{"formula": "NbSi2", "sg": "P6222", "case": "free-standing 0.78 nm thick (10-11) film, 20 atomic layers, both faces Si-terminated and cut 0.67 Å above the next Si layer", "xc": "r²SCAN", "remark": "this method missed its lab check on elements' work functions; partly reconstructed from the ideal cut", "WF [eV]": 5.03}
{"formula": "TiSi₂ (titanium disilicide)", "sg": "Fddd", "case": "unsupported (010) film with a thickness of 1.24 nm, made, with a the shortest axis and c the longest, 18 atomic layers, both faces Si-terminated and cut 0.72 Å above the next Ti layer, with 4.9 O atoms/nm² adsorbed in an ordered layer on the top face", "xc": "r²SCAN", "remark": "this method missed its lab check on elements' work functions", "(Φ_top + Φ_bottom)/2 [eV]": 4.99}
{"formula": "MoSi₂ (moly disilicide)", "sg": "I4/mmm", "case": "unsupported (101) film with a thickness of 1.19 nm, made, 12 atomic layers, both faces Si-terminated and cut 0.99 Å above the next Mo layer, with 7.4 H atoms/nm² adsorbed in an ordered layer on the top face", "xc": "PBEsol on rescaled r2SCAN geometries", "remark": "this method missed its lab check on elements' work functions", "(Φ_top + Φ_bottom)/2 [eV]": 4.71}
{"formula": "NiSi (nickel monosilicide)", "sg": "Pnma", "case": "unsupported (100) film with a thickness of 1.28 nm, made, 20 atomic layers, both faces Si-terminated and cut 0.87 Å above the next Ni layer, with 5.4 H atoms/nm² adsorbed in an ordered layer on the top face", "xc": "PBEsol on rescaled r2SCAN geometries", "remark": "this method missed its lab check on elements' work functions", "(Φ_top + Φ_bottom)/2 [eV]": 4.90}
{"formula": "Cu₃Al", "sg": "Pmmn", "case": "unsupported nanowire of diameter 0.49 nm with its axis along [010], made, with the a axis shorter than b, 8 atoms per repeat, as Al2Cu6", "xc": "RPBE on rescaled r2SCAN geometries", "remark": "this method missed its lab check on elements' work functions; run without spin, though it may be magnetic", "WF [eV]": 4.06}
{"formula": "OsSi (osmium monosilicide)", "sg": "Pm3̄m", "case": "unsupported (100) film with a thickness of 1.03 nm, made, 7 atomic layers, both faces Si-terminated", "xc": "PBEsol on rescaled r2SCAN geometries", "remark": "this method missed its lab check on elements' work functions", "WF [eV]": 5.17}
{"formula": "clean ZrN(100) surface after uptake of 2.4 Br atoms/nm²", "case": "0.84 nm² cell", "xc": "RPBE//r2SCAN+rVV10", "work function (WF) [eV]": 4.51, "modification-induced work function change, ΔΦ [eV]": 2.39}
{"formula": "an adlayer of CH2CHCH2 on Ir(100)", "case": "1.19 nm² cell", "xc": "rev-vdW-DF2", "work function of the adsorbate-covered surface at 0.8 per nm² [eV]": 5.26, "mean net charge per adsorbate from Bader analysis, coverage 0.8 per nm² [e]": -0.13, "work function of the adsorbate-covered surface at 1.7 per nm² [eV]": 4.87, "mean net charge per adsorbate from Bader analysis, coverage 1.7 per nm² [e]": -0.18, "work function of the adsorbate-covered surface at 2.5 per nm² [eV]": 4.58, "mean net charge per adsorbate from Bader analysis, coverage 2.5 per nm² [e]": -0.21}